gaseous Si(GeH3)(OMe)3, name: (germyl)trimethoxysilane
functional: G0W0@ωB97X-D3(BJ)//ωB97X-D3(BJ)
binding energy of the occupied level numbered 7 from the HOMO, degenerate sets counted once: 12.7 eV
binding energy of the occupied level numbered 8 from the HOMO, degenerate sets counted once: 15.3 eV
binding energy of the occupied level numbered 9 from the HOMO, degenerate sets counted once: 15.7 eV
binding energy of the occupied level numbered 10 from the HOMO, degenerate sets counted once: 15.9 eV
binding energy of the occupied level numbered 11 from the HOMO, degenerate sets counted once: 16.6 eV
binding energy of the occupied level numbered 12 from the HOMO, degenerate sets counted once: 17.7 eV

gaseous RuMeCl3, name: trichloro(methyl)ruthenium
functional: G0W0@ωB97X-D3(BJ)//ωB97X-D3(BJ)
remark: not checked against measurements; a ground state's spin is unsure
binding energy of the occupied level numbered 7 from the HOMO, degenerate sets counted once: 13.9 eV
binding energy of the occupied level numbered 8 from the HOMO, degenerate sets counted once: 15.5 eV
binding energy of the occupied level numbered 9 from the HOMO, degenerate sets counted once: 23.1 eV
binding energy of the occupied level numbered 10 from the HOMO, degenerate sets counted once: 25.0 eV

gaseous In(OAc)2, name: bis(acetato)indium
functional: G0W0@ωB97X-D3(BJ)//ωB97X-D3(BJ)
remark: not checked against measurements
binding energy of the occupied level numbered 7 from the HOMO, degenerate sets counted once: 13.5 eV
binding energy of the occupied level numbered 8 from the HOMO, degenerate sets counted once: 13.9 eV
binding energy of the occupied level numbered 9 from the HOMO, degenerate sets counted once: 14.5 eV
binding energy of the occupied level numbered 10 from the HOMO, degenerate sets counted once: 14.6 eV
binding energy of the occupied level numbered 11 from the HOMO, degenerate sets counted once: 16.0 eV
binding energy of the occupied level numbered 12 from the HOMO, degenerate sets counted once: 16.1 eV

gaseous WO2Cl, name: chlorodioxotungsten
functional: G0W0@ωB97X-D3(BJ)//ωB97X-D3(BJ)
remark: not checked against measurements
binding energy of the occupied level numbered 7 from the HOMO, degenerate sets counted once: 13.7 eV
binding energy of the occupied level numbered 8 from the HOMO, degenerate sets counted once: 13.8 eV
binding energy of the occupied level numbered 9 from the HOMO, degenerate sets counted once: 14.0 eV
binding energy of the occupied level numbered 10 from the HOMO, degenerate sets counted once: 14.6 eV
binding energy of the occupied level numbered 11 from the HOMO, degenerate sets counted once: 14.7 eV
binding energy of the occupied level numbered 12 from the HOMO, degenerate sets counted once: 15.2 eV